r²SCAN+rVV10//rev-vdW-DF2 run on the reaction SiH2I* → SiHI* + H* on Ni/Si-terminated NiSi(010) (axes b < a < c) (remark: not checked against measurements) finished: ΔE_r (each adsorbed species calculated separately) = -0.87 eV
rev-vdW-DF2 run on formation of iPr-amd* and BH* from BHN(C(CH₃)(NCH(CH₃)₂))(CH(CH₃)₂)* on the (111) surface of copper, iPr-amd: N,N'-diisopropylacetamidinate (remark: not checked against measurements) finished: ΔE_r (each adsorbed species calculated separately) = 1.04 eV
RPBE//rev-vdW-DF2 run on surface reaction C₂H₂* + O* ⟶ CHC* + OH* on the Mo(321) slab (remark: not checked against measurements) finished: ΔE_r (each adsorbed species calculated separately) = 0.47 eV
RPBE//rev-vdW-DF2 run on the reaction Rh(CH2CHCH2)* + H* → Rh* + CH3CHCH2* on Rh(111) (remark: this method puts whole depositions too far uphill) finished: ΔE_r (each adsorbed species calculated separately) = 0.74 eV
optB88-vdW//rev-vdW-DF2 run on the reaction WCp2* → W(Cp)* + (Cp)* on W(110) (remark: this method puts whole depositions too far uphill) finished: ΔE_r (each adsorbed species calculated separately) = 0.01 eV
r²SCAN+rVV10//rev-vdW-DF2 run on SiH₂Cl₂* → SiHCl₂* + H* on the Si-terminated CoSi₂(111) surface (remark: not checked against measurements) finished: ΔE_r (each adsorbed species calculated separately) = -1.28 eV
rev-vdW-DF2 run on reaction NbI₅* + SiCl₃* → NbI₄* + SiCl₃I* on the Si-terminated NbSi₂(101̄2) surface (remark: this method puts whole depositions too far uphill; the surface itself rearranges) finished: ΔE_r (each adsorbed species calculated separately) = -0.01 eV
HSE06-D3(BJ)//r²SCAN+rVV10 run on bare Si(001)-2×1 surface, reaction NH3(g) → NH2* + H* (dissociative adsorption) at neighbouring atoms of two dimers in one row (bare Ge and bare Ge), A = 2.36 nm² per surface cell (remark: not checked against measurements; a state with two lone dangling bonds may have a lower, spin-polarized form) finished: E_rxn (product vs. separated reactants) = -0.85 eV